{"formula": "6-coordinate surface site on α-AlF₃(011̄2)", "case": "reaction Al* + 3 F* + 3 CF3COOH(g) → Al vacancy + Al(CF3COO)3(g) + 3 HF(g) at a top Al atom (originally bonded to 6 F), 1.92 nm^2 surface supercell", "xc": "r2SCAN+rVV10", "remark": "this method missed its lab check on which materials etch", "energy of the overall reaction per atom removed [eV]": 5.68}
{"formula": "bare (0001) surface of α-Al₂O₃", "case": "reaction Al* + 3 HCl(g) + 2 PEt3(g) → Al vacancy holding 3 H + AlCl3(PEt3)2(g) at a top Al atom (originally bonded to 3 O), 1.37 nm^2 surface supercell", "xc": "rev-vdW-DF2//r2SCAN+rVV10", "remark": "not checked against measurements", "energy of the overall reaction per atom removed [eV]": -3.48}
{"formula": "BaF₂ in its bulk form", "sg": "Fm-3m", "case": "etch reaction BaF2(s) + C2H6(g) → BaF(C2H5)(g) + HF(g)", "xc": "rev-vdW-DF2//r2SCAN+rVV10", "remark": "only r2SCAN+rVV10 has a lab check's verdict", "energy of the overall reaction per atom removed [eV]": 6.56}
{"formula": "fluorinated monoclinic HfO2(-111), with 18.3 F per nm²", "case": "reaction Hf* + 4 F* + HCl(g) → Hf vacancy + HfF3Cl(g) + HF(g) at a top Hf atom (originally bonded to 6 F; already out on the surface, 6.3 Å from its lattice site), in a rebuilt form of the surface, 1.31 nm² cell", "xc": "r2SCAN+rVV10", "remark": "this method missed its lab check on which materials etch; the surface has many rebuilt forms, and lower ones may exist; the surface is metastable, as it has a lower form", "energy of the overall reaction per atom removed [eV]": 2.77}
{"formula": "CuCl (110)", "case": "reaction Cu* + Cl* + 2 CNCH3(g) → Cu vacancy + CuCl(CNCH3)2(g) at a top Cu atom (originally bonded to 3 Cl), 1.60 nm^2 surface supercell", "xc": "HSE06-D3(BJ)//r2SCAN+rVV10", "remark": "not checked against measurements; the whole slab distorted, so it may not be the real surface", "energy of the overall reaction per atom removed [eV]": 0.07}
{"formula": "fluorinated rutile SnO₂(110) surface with F coverage of 9.3 nm⁻²", "case": "reaction Sn* + 4 F* + 3 Si(CH3)3(OCH3)(g) → Sn vacancy + SnF(OCH3)3(g) + 3 SiF(CH3)3(g) at a top Sn atom (originally bonded to 5 O and 1 F), 1.29 nm^2 surface supercell", "xc": "ωB97M-V//r2SCAN+rVV10", "remark": "r2SCAN+rVV10 missed its lab check on which materials etch; sensitive to the slab's thickness; the last uptake includes an O atom's return to its site", "energy of the overall reaction per atom removed [eV]": 5.23}
{"formula": "SnF₄ in its bulk form", "sg": "I4/mmm", "case": "etch reaction SnF4(s) + 4 H2(g) → SnH4(g) + 4 HF(g)", "xc": "rev-vdW-DF2//r2SCAN+rVV10", "remark": "only r2SCAN+rVV10 has a lab check's verdict", "energy of the overall reaction per atom removed [eV]": 2.86}
{"formula": "clean β-Ga₂O₃(010) surface", "case": "reaction Ga* + 3 HCl(g) + en(g) → Ga vacancy holding 3 H + GaCl3(en)(g) (en = ethylenediamine) at a top Ga atom (originally bonded to 3 O), 1.37 nm^2 surface supercell", "xc": "rev-vdW-DF2//r2SCAN+rVV10", "remark": "not checked against measurements; the surface is metastable, as it has a lower form", "energy of the overall reaction per atom removed [eV]": -5.21}
{"formula": "CdF₂ (111)", "case": "reaction Cd* + 2 F* + 2 HNMe2(g) → Cd vacancy + Cd(NMe2)2(g) + 2 HF(g) at a top Cd atom (originally bonded to 7 F), 1.50 nm^2 surface supercell", "xc": "r2SCAN+rVV10", "remark": "this method missed its lab check on which materials etch", "energy of the overall reaction per atom removed [eV]": 6.11}
{"formula": "LaCl₃ (101̄0)", "case": "reaction La* + 3 Cl* + 3 Hdmae(g) → La vacancy + La(dmae)3(g) + 3 HCl(g) (dmae = 2-dimethylaminoethoxide) at a top La atom (originally bonded to 8 Cl), 1.96 nm^2 surface supercell", "xc": "RPBE//r2SCAN+rVV10", "remark": "r2SCAN+rVV10 missed its lab check on which materials etch", "energy of the overall reaction per atom removed [eV]": 3.53}
{"formula": "HfF₄ (100) with one HfF₄ unit added", "case": "reaction Hf* + 4 F* + 2 Ga(NMe2)3(g) → HfF2(NMe2)2(g) + 2 GaF(NMe2)2(g) at the added Hf atom (originally bonded to 6 F), 1.52 nm^2 surface supercell", "xc": "ωB97M-V//r2SCAN+rVV10", "remark": "r2SCAN+rVV10 missed its lab check on which materials etch", "energy of the overall reaction per atom removed [eV]": 3.02}
{"formula": "Y₂O₃ in its bulk form", "sg": "Ia-3", "case": "etch reaction 1/2 Y2O3(s) + 3 HCl(g) + en(g) → YCl3(en)(g) + 1.5 H2O(g) (en = ethylenediamine)", "xc": "rev-vdW-DF2//r2SCAN+rVV10", "remark": "only r2SCAN+rVV10 has a lab check's verdict", "energy of the overall reaction per atom removed [eV]": -1.13}
{"formula": "5-coordinated surface site of ScF₃ (100)", "case": "reaction Sc* + 3 F* + CF3COOH(g) → Sc vacancy + ScF2(CF3COO)(g) + HF(g) at a top Sc atom (originally bonded to 5 F), 1.62 nm^2 surface supercell", "xc": "ωB97M-V//r2SCAN+rVV10", "remark": "r2SCAN+rVV10 missed its lab check on which materials etch; includes a rearrangement of the surface; the vacancy's form may be peculiar to r2SCAN+rVV10", "energy of the overall reaction per atom removed [eV]": 5.11}
{"formula": "GaF₃ (011̄2) with one GaF₃ unit added", "case": "reaction Ga* + 3 F* + 3 C2H6(g) → Ga(C2H5)3(g) + 3 HF(g) at the added Ga atom (originally bonded to 6 F), 2.01 nm^2 surface supercell", "xc": "HSE06-D3(BJ)//r2SCAN+rVV10", "remark": "r2SCAN+rVV10 missed its lab check on which materials etch", "energy of the overall reaction per atom removed [eV]": 5.38}
{"formula": "bulk MnCl2", "sg": "R-3m", "case": "etch reaction MnCl2(s) + 2 HNMe2(g) → Mn(NMe2)2(g) + 2 HCl(g)", "xc": "RPBE//r2SCAN+rVV10", "remark": "only r2SCAN+rVV10 has a lab check's verdict", "energy of the overall reaction per atom removed [eV]": 3.47}
{"formula": "adsorbate-free CoO(100)", "case": "reaction Co* + 2 HCl(g) + pyridine(g) → Co vacancy holding 2 H + CoCl2(py)(g) (py = pyridine) at a top Co atom (originally bonded to 5 O), 1.42 nm^2 surface supercell", "xc": "rev-vdW-DF2//r2SCAN+rVV10", "remark": "not checked against measurements; a structure isn't fully relaxed; its electronic state is in doubt", "energy of the overall reaction per atom removed [eV]": -1.87}